Calculated properties

## an As dangling bond (backed by two Ga and one In) with added F near the interface of Al2O3 on In0.5Ga0.5As(110), 1.0 Å into the In0.5Ga0.5As from interface 2, the lower (110) face of In0.5Ga0.5As against Al2O3
r2SCAN results
remark: one site in one model; shallow levels aren't counted; a lower structure may be missing; the passivant doesn't stay bonded at the defect; the defect moves or rebonds away from this site; its depth differs with its charge
q(EF = E_VBM), In₀.₅Ga₀.₅As: -1 e
q (EF at In₀.₅Ga₀.₅As CBM): -2 e